{"formula": "zinc silicon nitride", "sg": "#26", "xc": "DFT-r2SCAN", "me* [m_0]": 0.34}
{"formula": "Na2NbWO5N", "sg": "Pc", "xc": "DFT-r2SCAN", "theoretical band gap [eV]": 1.7}